formula & space group & theory & E$_{g}$ (QSGW with vertex corrections) [eV] & minimum direct band gap from QSGW with vertex corrections [eV] \\
\hline
Cd$_{4}$S$_{3}$Te & R3m, No. 160 & QSGW with the vertex & 1.18 & 1.18 \\